| formula | symmetry | case | functional | substitution energy [eV] |
|---|---|---|---|---|
| α-V2O5 | Pmmn | P substituting for O (1-fold site), 1 in 20 | r²SCAN+rVV10 | 2.0 |